Within DFT (LDA), cubic molybdenum monocarbide is found to have a bulk elastic modulus of 375 GPa.

Within PET-OMat-S (machine-learned potential), the Sc-Hf-Mn compound Sc<sub>5</sub>HfMn<sub>4</sub> in No. 123 (remark: doubtful: it relaxed to a cell whose proportions differ from the given one's by over 8%) is found to have a bulk elastic modulus of 42 GPa.

the potassium scandium niobium oxide KSc<sub>2</sub>NbO<sub>6</sub> in No. 146 was studied in MACE-MPA-0 (machine-learned potential), where its bulk elastic modulus equals 110 GPa.

Within MACE-MPA-0 (machine-learned potential), the zinc iron sulfide ZnFe<sub>3</sub>S<sub>4</sub> in No. 215 (remark: not the ground state) is found to have a bulk elastic modulus of 38 GPa.

the cesium lanthanum zinc fluoride CsLaZnF<sub>6</sub> in No. 149 was studied in PET-MAD-S 1.6+D3(BJ) (machine-learned potential), where its bulk elastic modulus equals 29 GPa.

the titanium iron fluoride Ti<sub>2</sub>FeF<sub>9</sub> in No. 164 was studied in DFT-PBEsol, where its bulk elastic modulus equals 100 GPa.

ordered CdSe<sub>0.25</sub>S<sub>0.25</sub>Te<sub>0.5</sub> in No. 39 was studied in PET-MAD-S 1.6+D3(BJ) (machine-learned potential), where its bulk elastic modulus equals 46 GPa.

the W-Pt compound WPt<sub>3</sub> in No. 166 was studied in hybrid DFT (HSE06), where its bulk elastic modulus equals 287 GPa.

Within MACE-MPA-0 (machine-learned potential), Pb6SSeTe4 in Cm is found to have a bulk elastic modulus of 35 GPa.

the vanadium chromium magnesium boride VCr<sub>2</sub>MgB<sub>4</sub> in No. 47 was studied in DFT-PBEsol, where its bulk elastic modulus equals 199 GPa.

the Ti-Ta-Cu compound Ti<sub>2</sub>TaCu<sub>3</sub> in No. 65 was studied in PET-MAD-S 1.6 (machine-learned potential), where its bulk elastic modulus equals 140 GPa.

Within SevenNet-0 (machine-learned potential), Nb3PdO8 in Cm (remark: doubtful: the cell is unstable against strain in DFT) is found to have a bulk elastic modulus of 50 GPa.

Ni7Zn3 in C2/m was studied in MACE-MPA-0 (machine-learned potential), where its bulk elastic modulus equals 162 GPa.

Within DFT (LDA), L12 ZrIr3 in Pm-3m (at 2 GPa) is found to have a bulk elastic modulus of 323 GPa.

Within PET-OMAD-S (machine-learned potential), ordered Hg<sub>0.25</sub>Zn<sub>0.75</sub>Se<sub>0.75</sub>Te<sub>0.25</sub> in No. 44 is found to have a bulk elastic modulus of 55 GPa.

Within EAM (force field), the Zr-Fe-Co compound ZrFeCo<sub>4</sub> in No. 216 is found to have a bulk elastic modulus of 194 GPa.

Within PET-OMat-S+D3(BJ) (machine-learned potential), NaCuHgSiS4 in I-4 is found to have a bulk elastic modulus of 58 GPa.

In3Ga2PAs4 in Cm was studied in PET-OMAD-S (machine-learned potential), where its bulk elastic modulus equals 59 GPa.

Cu3AgAl4O8 in R-3m was studied in DFT (r2SCAN), where its bulk elastic modulus equals 184 GPa.

the Cr-Fe-Ni compound Cr<sub>2</sub>Fe<sub>5</sub>Ni in No. 139 was studied in MEAM (force field), where its bulk elastic modulus equals 182 GPa.

CrPt7 in I4/mmm was studied in MACE-MPA-0 (machine-learned potential), where its bulk elastic modulus equals 250 GPa.

Within hybrid DFT (HSE06), the Ba-Cu-Zn compound BaCuZn<sub>3</sub> in No. 221 is found to have a bulk elastic modulus of 44 GPa.

HgZn4S2Se3 in R3m was studied in SevenNet-l3i5 (machine-learned potential), where its bulk elastic modulus equals 59 GPa.

ordered In<sub>0.5</sub>Ga<sub>0.5</sub>N in No. 156 was studied in DFT (r2SCAN), where its bulk elastic modulus equals 160 GPa.